Simulation summary

* Ti-Fe-Ir compound Ti$_{2}$FeIr (space group Fm-3m, #225), Ni$_{Fe}$, 1 in 8: DFT (r2SCAN) (remark: doubtful: the cells may be in different spin or electronic states, so their differences needn't come from the stated change) spin polarization near the Fermi level 32.67 %, total magnetization of the cell 5.388 Bohr magnetons